Simulation summary

wurtzite aluminum nitride (P6$_3$mc), Ca–Ge defect pair (Ca$_{\mathrm{Al}}$–Ge$_{\mathrm{Al}}$), charge +1, spin 1/2, about C1 symmetry, nucleus: N with 4 Al at 1.86 to 1.91 Å, 2.79 Å from the atom with the most spin by r2SCAN on HSE06 geometries -> ¹⁴N nuclear quadrupole coupling constant 0.13 MHz, spin density integrated over the atom's Voronoi cell 0.061 electrons
BN (F-43m), Mn on B's site, charge +1, spin 1/2, about D2d symmetry, nucleus: N with 3 B at 1.55 to 1.57 Å and 1 Mn at 1.75 Å, 1.75 Å from the atom with the most spin, mean of 4 alike by DD-PBE0 on HSE06 geometries (remark: the sign means little, as η is near 1) -> ¹⁴N nuclear quadrupole coupling constant -0.21 MHz